Compound & Symmetry & System & Theory & Remark & Electron affinity [eV] & measured \\
\hline
Al1 In2 P1 Sb2(010) surface & #8 & 6.6-Å-thick slab & PBEsol & - & 4.73 & - \\
HZO(010) surface & #7 & 10.1-Å-thick slab & HSE06@PBE & - & 3.00 & - \\
Mg1 S1 Se1 Sn1(11$\bar{2}$0) surface & #160 & 5.9-Å-thick slab & HSEsol & - & 3.04 & - \\
ferroelectric orthorhombic zirconium dioxide(100) surface & - & 10.6-Å-thick slab & HSE06@PBE & doubtful: the cells may differ in a second way, such as a distortion that only some of them made, so their differences needn't come from the stated change & 2.68 & ZrO2 (phase not stated): electron affinity = 2.07 eV \\
Bi2 Sb2 Se1 Te5 & - & free-standing 2D crystal & r2SCAN & doubtful & 4.39 & - \\
Ge5 Sn1(010) surface & #44 & 18.5 Å film with H-terminated surfaces & r2SCAN & - & 3.90 & - \\
sodium thiophosphate(001) surface & #217 & 13.8-Å-thick slab & PBE+D3 & - & 3.43 & - \\
silicon nitride & - & (0001) thin film, ~7 Å thick, outermost N replaced by As & PBE+D3(BJ) & - & 4.17 & - \\